Computed values

compound & space group & theory & remark & result \\
\hline
Ag$_{7}$VF$_{12}$ (silver vanadium fluoride) & R-3 & DFT-r2SCAN & - & formation enthalpy -1.7 eV atom⁻¹ \\
Mo$_{9}$Ni$_{7}$P$_{6}$ (molybdenum nickel phosphide) & P-1 & DFT-r2SCAN & - & unscreened plasma frequency 1.87 eV; √⟨v_F²⟩ 1.61 ×10⁵ m/s; ρ$_{0}$ × λ 24.6 ×10⁻¹⁶ Ω m²; minimum plasma frequency 1.70 eV; max. plasma freq. 2.10 eV; electrical resistivity times electron mean free path (ρ·λ) for transport along the best axis 20.4 ×10⁻¹⁶ Ω m² \\
AlIr$_{2}$HfSr & No. 119 & DFT-r2SCAN & metallic, and in good metals electrons carry most of the heat & electronic heat conductivity λ$_{e}$ at 300 K by the Wiedemann–Franz–Lorenz law 30 W/mK; Pugh's ratio B/G 3.03; v$_{l}$ 4.05 km s⁻¹; shear wave velocity 1.94 km s⁻¹; average sound velocity 2.18 km s⁻¹; Debye characteristic temperature 236 K; minimum lattice thermal conductivity 0.58 W/mK \\
Y$_{2}$Pd$_{3}$PtGe$_{4}$ (yttrium palladium platinum germanide) & P-4m2 & DFT-r2SCAN & - & density ρ 8.90 g/cm3 \\
Pd$_{8}$SnSb$_{2}$ (palladium tin antimonide) & C2/m & DFT-r2SCAN & - & PDOS(E$_{F}$) of palladium 4d orbitals per eV per atom of Pd 0.26; PDOS(E$_{F}$) of tin 5s orbitals per eV per atom of Sn 0.091; PDOS(E$_{F}$) of tin 5p orbitals per eV per atom of Sn 0.34; PDOS(E$_{F}$) of antimony 5s orbitals per eV per atom of Sb 0.061; PDOS(E$_{F}$) of antimony 5p orbitals per eV per atom of Sb 0.48 \\
La-Ni-Ga-Al compound La$_{3}$NiGa$_{8}$Al$_{2}$ & Pmmm & DFT-r2SCAN & - & absorption cross section per particle volume (C$_{abs}$/V) for a small sphere immersed in water, 400 to 700 nm 12 μm²/μm³; absorption cross section per particle volume (C$_{abs}$/V) for a small sphere immersed in water, 700 to 1350 nm 4.2 μm²/μm³ \\
Ba$_{2}$LaInO$_{5}$ (barium lanthanum indium oxide) & Cmc2$_{1}$ & DFT-r2SCAN & - & n(Ba 5p) per atom summed over filled states 5.9; centre of gravity of the occupied Ba 5p states with respect to the top of the valence band -10.63 eV; n(La 5d) per atom summed over filled states 1.3; centre of gravity of the occupied La 5d states with respect to the top of the valence band -1.67 eV; n(La 4f) per atom summed over filled states 0.3; centre of gravity of the occupied La 4f states with respect to the top of the valence band -0.78 eV \\
Ti6CN5 & C2/m & DFT-r2SCAN & - & maximum ρλ over the transport axes 14.2 ×10⁻¹⁶ Ω m² \\
KCuUS$_{4}$ (potassium copper uranium sulfide) & P-1 & r2SCAN shifted to the HSE06 gap & - & real part of the refractive index at 589 nm with the electric field 29° off the b axis 2.77; refractive index at 589 nm at 10° to the c axis 3.56; refractive index for 589 nm light polarised at an angle of 11° to the a-axis 3.72 \\
Sc-Pt-Cu-Sn compound ScPtCuSn & F-43m & DFT-r2SCAN & - & absorption cross section per particle volume (C$_{abs}$/V) for a small sphere immersed in water, 400 to 700 nm 18 μm²/μm³; absorption cross section per particle volume (C$_{abs}$/V) for a small sphere immersed in water, 700 to 1350 nm 2.4 μm²/μm³ \\
Bi$_{2}$O(PO$_{4}$) & C2/c & DFT-r2SCAN & - & n(Bi 6s) per atom summed over filled states 1.8; centre of gravity of the occupied Bi 6s states with respect to the top of the valence band -9.50 eV; n(Bi 6p) per atom summed over filled states 1.6; centre of gravity of the occupied Bi 6p states with respect to the top of the valence band -3.96 eV; n(P 3p) per atom summed over filled states 1.0; centre of gravity of the occupied P 3p states with respect to the top of the valence band -6.56 eV \\
C$_{10}$H$_{16}$Cl$_{2}$N$_{2}$O$_{4}$ & P2$_{1}$/c & r2SCAN+rVV10 & - & theoretical band gap 1.7 eV \\
KLiZnS$_{2}$ (potassium lithium zinc sulfide) & I-4m2 & DFT-r2SCAN & - & formation energy relative to the convex hull 0.0 meV/atom; E$_{coh}$ 3.28 eV atom⁻¹; density ρ 2.84 g/cm3 \\
KZn13 & Fm-3c & DFT-r2SCAN & - & R(450 nm) 69 %; R(550 nm) 69 %; R(633 nm) 71 %; R(650 nm) 72 % \\
Gd-Pd-Al compound GdPdAl & P-62m & DFT-r2SCAN & - & elastic tensor component C$_{11}$ 131 GPa; elastic tensor component C$_{12}$ 66.4 GPa; elastic tensor component C$_{13}$ 85.8 GPa; elastic tensor component C$_{33}$ 141 GPa; elastic tensor component C$_{44}$ 47.8 GPa \\
La$_{12}$Ni$_{6}$Sb (lanthanum nickel antimonide) & Im-3 & DFT-r2SCAN & - & CIELAB lightness 77; color coordinate a* 1; b* (CIELAB color) 3; C* value in CIELAB color space 3 \\